First-principles data

## NbMoIr$_3$Co$_3$ (Amm2)
SOGGA results
DOS within ~0.4 eV of E$_F$: 0.865 states/eV per atom
spin polarization near E$_F$: 1.15 %
largest atomic spin magnetic moment: 0.479 Bohr magnetons

## AlB2-type MgB2 (P6/mmm), Y substituting for Mg, 1 in 8
r2SCAN results
DOS within ~0.4 eV of E$_F$: 0.193 states/eV per atom

## MgLaCu (P-62m)
HSE06 results
DOS within ~0.4 eV of E$_F$: 0.743 states/eV per atom

## PdTi$_2$Ge$_2$ (P4/mbm)
r2SCAN results
DOS within ~0.4 eV of E$_F$: 0.633 states/eV per atom

## Y2PtZn3 (Pmm2)
LDA results
DOS within ~0.4 eV of E$_F$: 0.649 states/eV per atom

## Ta$_2$FeIr$_2$NiZn$_2$ (P-4m2)
PBEsol results
DOS within ~0.4 eV of E$_F$: 0.477 states/eV per atom

## Zr6CuSb2 (P-62m), In substituting for Sb, 25% In
HSE06 results
DOS within ~0.4 eV of E$_F$: 0.662 states/eV per atom

## Hf2PdGe2 (P4/mbm), In substituting for Ge, 1 in 12
r2SCAN results
DOS within ~0.4 eV of E$_F$: 0.390 states/eV per atom

## La2Pd4InAl (P-3m1), Cd substituting for In, 1 in 4
AM05 results
DOS within ~0.4 eV of E$_F$: 0.538 states/eV per atom

## AgCu$_4$Al$_3$ (P3m1), Au substitutional on Cu (next to 6 Al and 6 Cu), doped with 25% gold
LDA results
DOS within ~0.4 eV of E$_F$: 0.283 states/eV per atom

## TaVPd6 (P4/mmm), Ti substituting for V, 1 in 4
PBEsol results
DOS within ~0.4 eV of E$_F$: 0.753 states/eV per atom
total magnetization of the cell: 7.827 Bohr magnetons
largest atomic spin magnetic moment: 2.148 Bohr magnetons

## Mo5RuAgAl (Pmm2), Sn substituting for Al, 1 in 4
PBEsol results
DOS within ~0.4 eV of E$_F$: 0.638 states/eV per atom

## MgFeCr$_3$AlO$_8$ (R3m), F substitutional on O (next to 3 Cr and 1 Fe), 1-in-16 replacement
BLYP results
remark: not the ground state
DOS within ~0.4 eV of E$_F$: 0.261 states/eV per atom
spin polarization near E$_F$: -80.60 %
total magnetization of the cell: 25.04 Bohr magnetons
largest atomic spin magnetic moment: 3.433 Bohr magnetons

## MoN (P6$_3$/mmc), Ce substitutional on Mo (site 1 of 2), 1-in-16 replacement
r2SCAN+SOC results
DOS within ~0.4 eV of E$_F$: 0.388 states/eV per atom

## ordered In$_{4.5}$Ga$_{0.5}$Sn (P4/mmm), neutral In-on-Sn antisite defect, 24-site supercell
HISS results
DOS within ~0.4 eV of E$_F$: 0.419 states/eV per atom

## Ba$_2$Au$_3$Sn$_4$Ge (P-4m2), neutral Ge-on-Sn antisite defect (site 1 of 3), 30-site supercell
r2SCAN results
DOS within ~0.4 eV of E$_F$: 0.362 states/eV per atom

## CoSn$_8$ (P31m), neutral Sn self-interstitial, 27-site supercell
LDA results
DOS within ~0.4 eV of E$_F$: 0.460 states/eV per atom

## SnGe3 (R3m), P substituting for Ge (next to 4 Ge), 8.33% P
PBEsol results
DOS within ~0.4 eV of E$_F$: 0.184 states/eV per atom

## Y$_6$PtIn$_2$ (P-62m)
mBEEF results
DOS within ~0.4 eV of E$_F$: 1.273 states/eV per atom

## Rh$_3$Ga$_2$Al$_2$ (R-3m), Pb substitutional on Al, 1-in-8 replacement
PBEsol results
DOS within ~0.4 eV of E$_F$: 0.411 states/eV per atom

## L10 PtMn, Ir substitutional on Pt, 1-in-16 replacement
PBEsol results
remark: doubtful: the run may have ended in a false, metastable or unconverged electronic or spin state
DOS within ~0.4 eV of E$_F$: 0.737 states/eV per atom
largest atomic spin magnetic moment: 3.465 Bohr magnetons

## ordered Zr$_{2.5}$Ti$_{0.5}$Zn$_2$ (P4/mmm)
PBEsol results
DOS within ~0.4 eV of E$_F$: 0.836 states/eV per atom

## TiNb$_4$C$_4$ (I4/m), neutral Nb-on-Ti antisite defect, 36-site supercell
BEEF-vdW results
DOS within ~0.4 eV of E$_F$: 0.438 states/eV per atom

## Nb$_2$PdAl$_3$ (P6$_3$/mmc)
mTASK results
DOS within ~0.4 eV of E$_F$: 0.359 states/eV per atom

## ordered PtS$_{0.5}$Se$_{1.5}$ (P3m1), Br substitutional on Se (site 1 of 3), doped with 16.7% bromine
SCAN results
DOS within ~0.4 eV of E$_F$: 0.319 states/eV per atom

## Nb3Mo (Fm-3m)
optB88-vdW results
DOS within ~0.4 eV of E$_F$: 1.099 states/eV per atom

## Zr$_6$VSb$_2$ (P31m)
r2SCAN+rVV10 results
DOS within ~0.4 eV of E$_F$: 0.803 states/eV per atom

## WN (Cmcm)
BEEF-vdW results
DOS within ~0.4 eV of E$_F$: 0.332 states/eV per atom

## TaMo$_3$Se$_6$Te$_2$ (P-6m2), Bi substitutional on Mo (site 1 of 2), 1-in-12 replacement
r2SCAN+rVV10 results
remark: doubtful: the cells may differ in a second way, such as a distortion that only some of them made, so their differences needn't come from the stated change
DOS within ~0.4 eV of E$_F$: 0.354 states/eV per atom

## ordered W$_{0.5}$Mo$_{2.5}$Ir$_2$Pt (Pmm2)
HSE06 results
DOS within ~0.4 eV of E$_F$: 0.493 states/eV per atom

## BaPdN (P4$_2$/mmc), neutral H interstitial defect, 24-site supercell
HSE06 results
DOS within ~0.4 eV of E$_F$: 0.350 states/eV per atom

## La$_2$Pt$_3$Zn$_4$In (P-4m2)
PBEsol results
DOS within ~0.4 eV of E$_F$: 0.543 states/eV per atom